- SiH3(NiPr2)/Ir(111), clean surface, 0.98 intact molecules per nm²: r2SCAN+rVV10 (remark: this method missed its lab check; at best metastable, as a reacted form is lower in r2SCAN+rVV10) electronic adsorption energy ΔE_ads, exothermic negative -0.94 eV
- non-crystalline Si3N4 with 4.3 surface NH2 and 4.3 surface NH per square nanometer, reaction [C4H7O2]* + Hf(NMe2)4 → NMe2* + [C4H7O2]Hf(NMe2)3 (Hf(NMe2)4 = tetrakis(dimethylamido)hafnium) at a full inhibitor layer of butanoic acid (bound by nPrCOOH + NH2* → C4H7O2* + NH3; 4.3 per nm²), supercell area 1.16 nm², p_gas = 10 Pa: transition-state theory on ωB97M-V//r2SCAN+rVV10 (remark: not checked against measurements; from a constrained structure, not a true saddle; its edge-sharing tetrahedra may be unusually reactive; one patch of a glass that a learned potential made; the slab has a lower form; with estimated vibrations) Arrhenius activation energy of the surface reaction starting from the adsorbed state at 250 °C 4.56 eV, decadic logarithm of the rate coefficient in s⁻¹ for reaction out of the adsorbed state at 250 °C -35.3, log10 of the reactive uptake coefficient at 250 °C -47.7
- surface step CH3N(C)CH2CNCH2* + O* → CH3N(C)CH2CNCH* + OH* on the (111) face of nickel: optB88-vdW//rev-vdW-DF2 (remark: not checked against measurements) ΔE of reaction with adsorbates at infinite separation 0.18 eV
- cubic germanium (Fd-3m, No. 227), stretched along [100] with all other stress components relaxed to a constant 4 GPa hydrostatic pressure, stress and strain in excess of their hydrostatic values: HSE06 on r2SCAN geometries (remark: not checked against measurements; a rough estimate, from a coarse k-mesh) estimated ideal tensile strength σ_ideal at the r2SCAN peak-stress strain 22.5 GPa
- boron-doped AlN, hexagonal BN-like polymorph with planarity enforced, 4.17% cation-site doping, in-plane lattice fixed to that of wurtzite (0001) at -2% biaxial strain, one Al46B2N48 special quasirandom structure: GGA-PBEsol (remark: not checked against measurements) relative energy (wurtzite film = 0) 542.1 meV per formula unit
- antipolar orthorhombic (Pbca) Hf0.5Zr0.5O2 with Ga on 12.5% of the cation sites and compensating vacancies on 3.12% of the O sites, stress-free, one quasi-random Hf14Zr14Ga4O62 cell: GGA-PBEsol (remark: not checked against measurements) ΔE vs. Pca2_1 17.6 meV per formula unit
- gas-phase dissociative ionization e⁻ + BCl2(StBu) → BCl2⁺ + StBu + 2 e⁻: r2SCAN-D4//ωB97X-D3(BJ) (remark: not checked against measurements) reaction threshold energy from thermochemistry at 0 K 11.67 eV
- free-standing (100) film of 3 cation layers cut from body-centred tetragonal (P42/mnm) GaN, orientation given in the axes of a 5.5 × 5.5 × 3.2 Å cell, both faces clean: HSE06 on r2SCAN+rVV10 geometries (remark: not checked against measurements; the k-mesh can miss a band edge) ionisation energy I (mean of top and bottom faces) 6.23 eV, electron affinity χ (two-surface average) 3.04 eV, theoretical E_gap (counting any surface states) 3.18 eV